r2SCAN with HSE06 band edges predicts that the nitrogen interstitial in monoclinic zirconium oxide [P21/c, #14] (remark: a lower state may be missing; a further charge may be stable) has a highest thermodynamically stable charge state of 3 e.
r2SCAN+rVV10 with HSE06 band edges predicts that a germanium-on-antimony substitution in gallium antimonide-I (remark: this method missed its lab check) has a highest thermodynamically stable charge state of 0.00 e and a q_min (lowest stable charge state) of -1 e.
HSE06 predicts that W on Ge's site in zinc-blende GeSi [F-43m] has a highest thermodynamically stable charge state of 0.00 e and a q_min (lowest stable charge state) of -1 e.
r2SCAN with HSE06 band edges gives an arsenic-on-oxygen substitution in monoclinic hafnium dioxide [P21/c, #14] (Wyckoff position 4e, coordinated by 3 Hf and 1 O at an average distance of 2.19 Å) (remark: a further charge may be stable; this method missed its lab check) a highest thermodynamically stable charge state of 5 e and a q_min (lowest stable charge state) of -1 e.
DD-RSH-CAM gives N on F's site in rutile MgF2 [P42/mnm] (remark: a further charge may be stable) a highest thermodynamically stable charge state of 3 e and a q_min (lowest stable charge state) of -2 e.
DD-RSH-CAM predicts that a silicon-on-antimony substitution in zinc blende indium(III) antimonide [F-43m, #216] (remark: this method missed its lab check) has a highest thermodynamically stable charge state of 0.00 e and a q_min (lowest stable charge state) of -1 e.
HSE06 gives a gadolinium-on-molybdenum substitution in 2H-molybdenum(IV) sulfide (remark: not checked against measurements) a highest thermodynamically stable charge state of 0.00 e and a q_min (lowest stable charge state) of -2 e.
r2SCAN with HSE06 band edges gives a tantalum-on-yttrium substitution in YAG (yttrium aluminum garnet) [Ia-3d, #230] a highest thermodynamically stable charge state of 2 e.
r2SCAN with HSE06 band edges predicts that a zinc-on-hafnium substitution in hafnon (hafnium orthosilicate) (remark: a further charge may be stable) has a highest thermodynamically stable charge state of 0.00 e and a q_min (lowest stable charge state) of -2 e.
HSE06 gives the hydrogen interstitial in BN (boron nitride) [F-43m, #216] (remark: not checked against measurements) a highest thermodynamically stable charge state of 1 e and a q_min (lowest stable charge state) of -1 e.
HSE06 predicts that the hydrogen interstitial in CuAu-I GaAlAs2 (ordered alloy) (remark: a lower state may be missing) has a highest thermodynamically stable charge state of 1 e and a q_min (lowest stable charge state) of -1 e.
HSE06 gives an arsenic-on-selenium substitution in zinc blende ZnSe (remark: a further charge may be stable; not checked against measurements) a highest thermodynamically stable charge state of 0.00 e and a q_min (lowest stable charge state) of -1 e.
HSE06 predicts that a hydrogen-on-oxygen substitution in α-aluminium oxide [R-3c, #167] (remark: the carriers may be the host's own; a further charge may be stable; this method missed its lab check) has a highest thermodynamically stable charge state of 1 e and a q_min (lowest stable charge state) of -1 e.
DD-RSH-CAM gives an arsenic-on-hafnium substitution in HfZrO4 (HZO) [P21, #4] (ordered alloy) (remark: this method missed its lab check) a highest thermodynamically stable charge state of 1 e and a q_min (lowest stable charge state) of -1 e.
DD-RSH-CAM predicts that interstitial H in rhombohedral Sb2Te3 [R-3m] (remark: a lower state may be missing; a charge may not be stable; a further charge may be stable; this method missed its lab check) has a highest thermodynamically stable charge state of 1 e and a q_min (lowest stable charge state) of -1 e.
HSE06 gives Co interstitial within a freestanding 2H-WS2 monolayer (remark: a further charge may be stable) a q_max (stable charge states) of 1 e and a q_min (stable charge states) of 0.00 e.
DD-RSH-CAM predicts that a copper-on-carbon substitution in 4H-silicon carbide [P63mc, #186] (Wyckoff 2a site, 4-fold coordinated by Si, mean neighbour distance 1.89 Å) (remark: a further charge may be stable; this method missed its lab check) has a highest thermodynamically stable charge state of 3 e.
r2SCAN with HSE06 band edges predicts that the titanium interstitial in B1 magnesia (remark: a lower state may be missing; the guest may have taken a host atom's site; a further charge may be stable) has a highest thermodynamically stable charge state of 4 e.
r2SCAN with HSE06 band edges gives strontium on a lattice site in diamond-cubic germanium (remark: a further charge may be stable; this method missed its lab check) a highest thermodynamically stable charge state of 0.00 e and a q_min (lowest stable charge state) of -2 e.
HSE06 gives a nickel-on-aluminum substitution in zinc blende aluminum antimonide (remark: this method missed its lab check) a highest thermodynamically stable charge state of 0.00 e and a q_min (lowest stable charge state) of -2 e.
HSE06 predicts that a carbon-on-silicon substitution in alpha-quartz silicon dioxide (remark: the carriers may be the host's own; a charge may not be stable) has a highest thermodynamically stable charge state of 2 e.
HSE06 predicts that the hydrogen interstitial in zinc blende ZnTe has a highest thermodynamically stable charge state of 1 e and a q_min (lowest stable charge state) of -1 e.
r2SCAN+rVV10 with HSE06 band edges predicts that a germanium-on-aluminum substitution in In3AlAs4 [P-43m, #215] (ordered alloy) (remark: this method missed its lab check) has a highest thermodynamically stable charge state of 1 e and a q_min (lowest stable charge state) of 0.00 e.
r2SCAN+rVV10 with HSE06 band edges predicts that the fluorine interstitial in α-germanium monoselenide (remark: a lower state may be missing; a charge may not be stable; a further charge may be stable) has a highest thermodynamically stable charge state of 1 e and a q_min (lowest stable charge state) of -1 e.
DD-RSH-CAM gives an indium-on-tin substitution in cassiterite (stannic oxide) (remark: a lower state may be missing; the carriers may be the host's own; a charge may not be stable; a further charge may be stable; this method missed its lab check) a highest thermodynamically stable charge state of 1 e.
r2SCAN with HSE06 band edges predicts that copper on a lattice site in cubic diamond (carbon) (remark: a charge may not be stable; this method missed its lab check) has a highest thermodynamically stable charge state of 2 e.
DD-RSH-CAM predicts that a hydrogen-on-selenium substitution in monoclinic arsenic(III) selenide (4e Wyckoff site, 2 As neighbours, mean distance 2.41 Å) (remark: this method missed its lab check) has a highest thermodynamically stable charge state of 1 e and a q_min (lowest stable charge state) of -1 e.
DD-RSH-CAM predicts that an erbium-on-antimony substitution in antimonselite (antimony(III) selenide) (Wyckoff 4c, CN = 6 (Se), d_avg = 2.95 Å) (remark: a charge may not be stable) has a highest thermodynamically stable charge state of 2 e and a q_min (lowest stable charge state) of -2 e.
r2SCAN with HSE06 band edges gives the magnesium interstitial in sinoite (disilicon dinitride oxide) (remark: a lower state may be missing; the carriers may be the host's own; a further charge may be stable) a highest thermodynamically stable charge state of 2 e and a q_min (lowest stable charge state) of 0.00 e.
r2SCAN with HSE06 band edges predicts that As on In's site in InAl7N8 [Cm] (an ordered alloy) (remark: a further charge may be stable) has a highest thermodynamically stable charge state of 2 e and a q_min (lowest stable charge state) of 0.00 e.
r2SCAN+rVV10 with HSE06 band edges gives iodine on a lattice site in trigonal tellurium (remark: this method missed its lab check) a highest thermodynamically stable charge state of 1 e and a q_min (lowest stable charge state) of 0.00 e.
r2SCAN+rVV10 with HSE06 band edges gives the nitrogen interstitial in α-germanium monotelluride [R3m, #160] (remark: a lower state may be missing; a further charge may be stable; this method missed its lab check) a highest thermodynamically stable charge state of 0.00 e.